We ran r2SCAN+rVV10 on AlSb2PTe5 (P3m1) and found that its N(E) within ~0.4 eV of E_F is 0.349 states/eV per atom.
We ran r2SCAN on Au2CuSn3 (P-3m1) (under uniaxial strain of +2% in the [1-100] direction, other dimensions fixed) and found that its N(E) within ~0.4 eV of E_F is 0.331 states/eV per atom.
When MgRuSn4 (I4/mcm) is calculated with PBEsol (remark: doubtful), the N(E) within ~0.4 eV of E_F is 0.264 states/eV per atom.
We ran MS2 on CaMg (R-3m) (R-3m configuration) and found that its N(E) within ~0.4 eV of E_F is 0.894 states/eV per atom.
When Nb2CrN3 (P-6m2) is calculated with PBE, the N(E) within ~0.4 eV of E_F is 0.461 states/eV per atom, the electron spin polarization in an energy window around E_F is 20.33 % and the highest spin magnetic moment among all atomic sites is 1.213 μB.
We ran LDA on LiPdGa2 (P4/mmm) (P4/mmm chemical order, 33% hetero-pairs) and found that its N(E) within ~0.4 eV of E_F is 0.287 states/eV per atom.
When WPtSi (Pnma) (on the lattice of TiPtSi) is calculated with PBE, the N(E) within ~0.4 eV of E_F is 0.583 states/eV per atom.
When WTiO4 (Pnc2) is calculated with PBE, the N(E) within ~0.4 eV of E_F is 0.647 states/eV per atom.
When Ti3SiSe8 (C2/m) (-1.6% biaxial strain in the (100) plane) is calculated with GFN1-xTB (tight binding), the N(E) within ~0.4 eV of E_F is 1.099 states/eV per atom, the strain energy E_s is 3.833 meV atom⁻¹ and the mean in-plane stress (negative in compression) is -2.545 GPa.
When CoNi3Si8 (Cmmm) (uniaxial strain ε = -0.8% along [010]) is calculated with PBEsol, the N(E) within ~0.4 eV of E_F is 0.191 states/eV per atom, the strain energy E_s is 0.387 meV atom⁻¹ and the uniaxial stress σ (positive in tension) is -1.074 GPa.
When ordered W0.6Mo0.4Si2 (Fmmm) (uniaxial strain ε = +3% along [100]) is calculated with r2SCAN, the N(E) within ~0.4 eV of E_F is 0.096 states/eV per atom.
When W3NbSi8 (P2/m) is calculated with RPBE, the N(E) within ~0.4 eV of E_F is 0.227 states/eV per atom.
When ordered W0.125Mo0.875N (P3m1) (under biaxial strain of +1% in the (0001) plane) is calculated with r2SCAN+SOC, the N(E) within ~0.4 eV of E_F is 0.354 states/eV per atom, the strain energy E_s is 3.765 meV atom⁻¹ and the mean in-plane stress (negative in compression) is 5.847 GPa.
We ran rev-vdW-DF2 on InB5N3P3 (P3m1) and found that its N(E) within ~0.4 eV of E_F is 0.243 states/eV per atom.
When ZrTi9Ge6 (Amm2) (-0.8% biaxial strain in the (010) plane) is calculated with PBE, the N(E) within ~0.4 eV of E_F is 0.734 states/eV per atom, the strain energy E_s is 1.695 meV atom⁻¹ and the mean in-plane stress (negative in compression) is -2.064 GPa.
When PdSe2 (Pa-3) (+1.5% biaxial strain in the (010) plane) is calculated with r2SCAN+rVV10, the N(E) within ~0.4 eV of E_F is 0.567 states/eV per atom, the strain energy E_s is 1.871 meV atom⁻¹ and the mean in-plane stress (negative in compression) is 1.128 GPa.
When TaMo (R-3m) is calculated with LDA, the N(E) within ~0.4 eV of E_F is 0.802 states/eV per atom.
We ran PBEsol on CuCr2O4 (Fd-3m) (remark: doubtful) and found that its N(E) within ~0.4 eV of E_F is 0.513 states/eV per atom and its electron spin polarization in an energy window around E_F is 98.24 %.
When TaW3S8 (Cm) (under biaxial strain of -2% in the (100) plane) is calculated with LDA (remark: doubtful), the N(E) within ~0.4 eV of E_F is 0.235 states/eV per atom.
When AgZr2 (Fd-3m) is calculated with WC, the N(E) within ~0.4 eV of E_F is 1.329 states/eV per atom.
We ran WC on Zr5AlSb3 (P63/mcm) and found that its N(E) within ~0.4 eV of E_F is 0.492 states/eV per atom.
When Si8C3Ge5 (Cm) (under biaxial strain of +1.2% in the (001) plane) is calculated with PBE+D3(BJ), the N(E) within ~0.4 eV of E_F is 0.129 states/eV per atom.
When Cu2CdSnO4 (P-3m1) is calculated with r2SCAN, the N(E) within ~0.4 eV of E_F is 0.353 states/eV per atom, the electron spin polarization in an energy window around E_F is -39.97 % and the highest spin magnetic moment among all atomic sites is 0.185 μB.
We ran AM05 on TiP (Fm-3m) (initial structure: rock salt) and found that its N(E) within ~0.4 eV of E_F is 0.615 states/eV per atom.